Calculated properties

Within SCAN, MgAl2Se4 (space group P-42m, no. 111) is found to have a theoretical band gap of 2.64 eV. ZnHfO3 (space group R3c, no. 161) was studied in optB86b-vdW+U, where its electron effective mass equals 0.40 m0. TiRh3 (space group Pm-3m, no. 221) was studied in r2SCAN meta-GGA, where its a-axis lattice constant equals 3.825 Å, its calculated density equals 10.58 g/cc, its mean nearest-neighbour (NN) spacing equals 2.705 Å and its mean interatomic distance between rhodium and its 12 nearest neighbouring atoms equals 2.705 Å. When it is measured, a = 3.845 Å (annealed at 600 to 900 C) and the density is 10.51 g/cm³. Cr4In (space group I4/m, no. 87) was studied in AM05 (remark: not the ground state; doubtful: it includes the strain energy of another functional's geometry), where its ΔH_f equals 0.31 eV per atom. Within EAM (force field), TiCuAu (space group P6/mmm, no. 191) (1 + 1 superlattice) is found to have a single-crystal elastic constant C44 of 8.48 GPa, a Poisson's ratio (Hill) of 0.407, a longitudinal acoustic velocity (polycrystalline average) of 3.751 km s⁻¹, a S-wave velocity of the polycrystalline material of 1.484 km s⁻¹ and a θ_D from elastic constants of 197.8 K. TiNbPd4Al2 (space group P-6m2, no. 187) (1 + 1 superlattice) was studied in TPSS, where its density of states within about 0.4 eV of the Fermi energy equals 0.631 states/eV per atom. LaRu2AsSi (space group I4mm) was studied in DFT (PBEsol), where its reflectivity R(λ = 589 nm) equals 48.74 %, its refractive index at 589 nm equals 3.552, its extinction coefficient κ (λ = 589 nm) equals 2.646, its refractive index at 193 nm equals 2.121 and its extinction coefficient κ (λ = 193 nm) equals 2.110. Ir3Rh3Sn2 (space group R-3m, no. 166) (1 + 1 superlattice) was studied in r2SCAN meta-GGA, where its ΔH_f equals -0.10 eV per atom. An ultrathin sheet of LaFI2 was studied in rev-vdW-DF2, where its theoretical direct gap E_g,dir equals 2.623 eV. wurtzite GeC was studied in r2SCAN meta-GGA, where its single-crystal elastic constant C44 equals 134.7 GPa, its Poisson's ratio (Hill) equals 0.166, its Vickers hardness (empirical model) equals 24.50 GPa, its longitudinal acoustic velocity (polycrystalline average) equals 8.292 km s⁻¹, its S-wave velocity of the polycrystalline material equals 5.248 km s⁻¹ and its θ_D from elastic constants equals 752.3 K. A sheet of PbAt2 (two layers, parallel, At over Pb) was studied in HSE06 hybrid DFT, where its theoretical direct gap E_g,dir equals 2.569 eV. Within DFT (PBEsol), In2Se2TeS (space group Cm) (1 + 1 superlattice) is found to have an atomic volume of 26.2 Å3/atom. Within DFT (PBEsol), MgTiO3 (space group Cmcm) is found to have a ΔH_f of -2.94 eV per atom. When MgTiO3 (geikelite, R-3) is measured, the formation enthalpy is -1572.8 kJ/mol (298.15 K). VCoSi2 (space group P4/nmm, no. 129) was studied in HISS, where its atomic volume equals 11.8 Å3/atom. ordered Ba3Sn0.5Ge0.5O (space group Pmma, no. 51) (2 + 2 superlattice) was studied in BLYP+D3 (remark: doubtful: it includes the strain energy of another functional's geometry), where its ΔH_f equals -1.65 eV per atom. Ca6SeTeS4 (space group C2, no. 5) was studied in HSE06 hybrid DFT, where its ΔH_f equals -2.17 eV per atom.